DFT results

formula  space group  functional  remark  calculated VBM–CBM gap [eV]
Ca₂ScAlO₅  Pnma  HSE06  -  5.20
Rb₄Ir₄Pt₄Ge₃SiAs₄  P4mm  r2SCAN  -  0.00
CuZn₁₀GaS₁₂  Cm  r²SCANh  -  2.06
Cd₄TaNb₃O₁₄  R3̄m  HSE06  -  3.56
NiAs-type TiAs  P6₃/mmc  r²SCAN+rVV10  -  0.00
KZr2O2N  R-3m  r2SCAN  -  0.00
CrV₂W₃O₁₇  P1  r²SCAN+rVV10  -  1.76
Er₃NiPd  R3  r2SCAN  4f levels left out  0.00